Formula; Symmetry; Theory; Remark; Enthalpy of formation [eV/atom]; measured
In2AlP2As; P-3m1; PET-OMAD-S (machine-learned potential); -; -0.13; -
Nb₂CrMn; No. 225; RPA@PBEsol; doubtful: it includes the strain energy of another functional's geometry; -0.07; -
Zr₂CN₄; No. 164; DFT (PBEsol); -; -1.21; -
barium titanium sulfide (BaTiS₃); No. 12; rev-vdW-DF2; -; -1.92; -
TiRh4Al3; P4/mmm; N12; -; -1.02; -
Sr₂IrBiO₆; No. 2; SevenNet-l3i5 (machine-learned potential); not the ground state; -1.73; -
TaNbCo2SiGe; I-4; PET-OMat-S (machine-learned potential); -; -0.54; -
BaCuZnIn; No. 160; PET-OMAD-S (machine-learned potential); -; -0.17; -
ordered CsLiSe₀.₅Te₀.₅; No. 99; DFT (PBEsol); -; -1.13; -
Nb₂MoPd; No. 123; r2SCAN meta-GGA; -; -0.16; -
Pd3TeS2Se3; P3m1; HSE06+D3(BJ); -; -0.32; -
WMo; P21/m; AM05; -; 0.00; -
Sc4InAl; P-6m2; DFT-LDA; -; -0.40; -
alpha-vanadium(V) oxide; -; HSE06+D3(BJ); -; -2.26; formation enthalpy -1600 kJ/mol (298 K)
Cu₃ZnAl₂; No. 123; r2SCAN meta-GGA; -; -0.18; -
Mg₂Cu₃Sb; No. 164; r2SCAN meta-GGA; -; 0.02; -